Within HSE06, a Ge dangling bond (backed by two Ge and one O) with As in place of the Ge near the interface of GeO2 on Ge(001) (0.8 Å into the Ge from interface 1) (remark: one site in one model; not checked against measurements) is found to have a passivation reaction energy (negative if exothermic) exchanging atoms with grey As and Ge (Fermi level at mid-gap of Ge) of -0.41 eV.